Simulation summary

With r2SCAN+D3(BJ), we obtain for barium gold phosphide (Ba2AuP) in R-3m (remark: doubtful: it includes the strain energy of another functional's geometry) a formation energy of -1.02 eV/atom.
With DFT (PBEsol), we obtain for Ti3AuAl2 intermetallic in P4/mmm a formation energy of -0.43 eV/atom.
Calculations on potassium sodium chromium oxide (KNa2CrO4) in I-42m with DFT (r2SCAN) yield a formation energy of -2.01 eV/atom.
With optB88-vdW, we obtain for Co2Pd3Mn4 intermetallic in C2/m (remark: doubtful: it includes the strain energy of another functional's geometry) a formation energy of 0.09 eV/atom.
With DFT (PBEsol), we obtain for CuGa2AsSe2 in Cmc21 a formation energy of -0.33 eV/atom.
Calculations on La6CuAuAl6Si4 in P-62m with PET-OMat-S (machine-learned potential) yield a formation energy of -0.60 eV/atom.
Calculations on Mg4La5Al intermetallic in P4/mmm with r2SCAN+SOC (remark: doubtful: it includes the strain energy of another functional's geometry) yield a formation energy of -0.18 eV/atom.
With DFT (r2SCAN), we obtain for silver aluminum indium selenide (AgAl4InSe8) in P-42m a formation energy of -0.86 eV/atom.
Calculations on hafnium tin selenide (Hf2SnSe6) in C2/m with DFT (r2SCAN) (remark: doubtful: it includes the strain energy of another functional's geometry) yield a formation energy of -1.14 eV/atom.
With DFT (r2SCAN), we obtain for AuAg2Sn intermetallic in I-4m2 a formation energy of -0.01 eV/atom.
With DFT (r2SCAN), we obtain for Ba2CaB2Se2S4 in P-1 a formation energy of -1.54 eV/atom.
With mBEEF, we obtain for La4ZnAl2 intermetallic in R-3m (remark: doubtful: it includes the strain energy of another functional's geometry) a formation energy of -0.27 eV/atom.